Calculated properties

the study of a defect (r2SCAN, against HSE06's band edges) predicts that a hydrogen interstitial (H_i) in monoclinic RbKCu2Te2 (Cm) has a formation energy of interstitial H⁺ at the valence-band top of 1.80 eV. r2SCAN, against HSE06's band edges predicts that a hydrogen interstitial (H_i) in monoclinic Cu2HgGeSeS3 (Cm) has a formation energy of interstitial H⁺ at the valence-band top of 0.87 eV. the study of a defect (r2SCAN+rVV10, against HSE06's band edges) predicts that interstitial H in TlDy4In3Se8 (R-3m) has a formation energy of interstitial H⁺ at the valence-band top of 2.19 eV. r2SCAN, against HSE06's band edges predicts that a hydrogen interstitial (H_i) in orthorhombic ZrTaN3 (Pnma) has a formation energy of interstitial H⁺ at the valence-band top of 0.32 eV. r2SCAN+rVV10, against HSE06's band edges gives a hydrogen interstitial (H_i) in rhombohedral ZnBe4PoTe4 (R3m) a formation energy of interstitial H⁺ at the valence-band top of 2.01 eV. r2SCAN, against HSE06's band edges gives a hydrogen interstitial (H_i) in tetragonal CdIn2SnAs4 (I-42m) a formation energy of interstitial H⁺ at the valence-band top of 0.91 eV. r2SCAN, against HSE06's band edges predicts that a hydrogen interstitial (H_i) in orthorhombic Ga5Al4SbAs6P2 (Imm2) has a formation energy of interstitial H⁺ at the valence-band top of 1.91 eV. r2SCAN, against HSE06's band edges predicts that interstitial H in Ag6GeO4(SO4) (I41/amd) has a formation energy of interstitial H⁺ at the valence-band top of -0.08 eV. r2SCAN+rVV10, against HSE06's band edges gives a hydrogen interstitial (H_i) in tetragonal MgCdSn2As4 (I-4) a formation energy of interstitial H⁺ at the valence-band top of 0.87 eV. the study of a defect (r2SCAN+rVV10, against HSE06's band edges) gives interstitial H in CuBS2 (Pca21) a formation energy of interstitial H⁺ at the valence-band top of 1.14 eV and a defect's formation energy in mid-gap, under the growth that favours it of 1.67 eV. the study of a defect (r2SCAN+rVV10, against HSE06's band edges) predicts that interstitial H in montroydite (HgO) (Pnma) has a formation energy of interstitial H⁺ at the valence-band top of -1.14 eV and a defect's formation energy in mid-gap, under the growth that favours it of 0.50 eV. r2SCAN+rVV10, against HSE06's band edges predicts that a hydrogen interstitial (H_i) in beta-SnSe (Cmcm) has a formation energy of interstitial H⁺ at the valence-band top of 1.42 eV. r2SCAN+rVV10, against HSE06's band edges predicts that a hydrogen interstitial (H_i) in cubic IrSbTe (P213) has a formation energy of interstitial H⁺ at the valence-band top of 0.51 eV.